{"formula": "Y2IrPt3Al4", "sg": "P-4m2", "case": "neutral Pt-on-Ir antisite, 40-atom cell", "xc": "r²SCAN", "average outward displacement of the defect's nearest neighbors [Å]": 0.026, "largest host-atom relaxation distance [Å]": 0.044}